First-principles data

Calculations on the (110) surface of Mo4Cr (space group I4/m) (9.7 Å film) with HSE06 yield a mean density of states in a window of roughly ±0.2 eV centred on E$_{F}$ of 0.674 states/eV per atom. Calculations on YZr5Ti6Ir6 (space group Cm) (middle pair) with r²SCAN (remark: doubtful: the cell, or its vacuum, may be too small for this result) yield a binding energy E$_{b}$ of the defect pair (negative for attraction) of -0.017 eV.